First-principles data

diffusion of the pair of substitutional Ru and a vacancy on Ni sites along the Σ5 (310)[001] symmetric tilt grain boundary in CsCl-type NiAl was studied in RPBE (remark: not checked against measurements), where its ΔE_seg (reference: same defect in bulk NiAl, negative = segregation favored) equals -0.30 eV.
The Ti interstitial in 2H-MoTe2 was studied in r²SCAN+rVV10, where its d_min(Ti–Te), q = +2 equals 2.77 Å, its d_min(Ti–Mo), q = 0 equals 2.43 Å, its d_min(Ti–Mo), q = -1 equals 2.60 Å and its d_min(Ti–Mo), q = -2 equals 2.64 Å.
Within DFT-r2SCAN, an In atom (neighbours O at 1.99, 2.20, 2.21 and 2.59 Å; H at 2.07 Å; nearest metal Ga at 3.02 Å; 1.75 Å from the defect) with the most spin in its sphere at an O vacancy holding one H (charge 0; as H on metal; the missing O was bonded to 2 In and 2 Ga; nearest metals In at 1.8 Å, Ga at 2.1 Å, In at 2.5 Å, Ga at 2.9 Å and In at 3.0 Å) in amorphous indium gallium oxide with an atomic In:Ga ratio of 2:1 (remark: not checked against measurements; a learned potential made the glass; it may ionize in a larger cell; this method's Ga and In couplings were 30 to 70% too small in two measured radicals; the isotropic part lacks core polarization; this form is never the stable one in HSE06) is found to have an isotropic part of the ¹¹⁵In hyperfine tensor of 3169 MHz, a ¹¹⁵In hyperfine interaction along the principal axis of weakest coupling of 3092 MHz, a ¹¹⁵In hyperfine coupling tensor principal component (intermediate in magnitude) of 3096 MHz and a largest-magnitude principal value of the ¹¹⁵In hyperfine tensor of 3319 MHz.
A Zn atom (neighbours O at 2.07, 2.10, 2.10 and 2.27 Å; H at 1.66 Å; nearest metal Ga at 3.04 Å; 1.66 Å from the defect) at interstitial H (charge -1; as H on metal; nearest metals Zn at 1.7 Å, Zn at 1.7 Å, Ga at 3.1 Å, Ga at 3.2 Å and Ga at 3.4 Å) in amorphous Ga-Zn oxide (Ga:Zn = 1:1) was studied in DFT-r2SCAN (remark: such values missed their lab check; a learned potential made the glass; usually not the lowest form at this charge), where its zinc-67 quadrupolar coupling C_Q equals -12.5 MHz and its EFG asymmetry parameter η equals 0.40.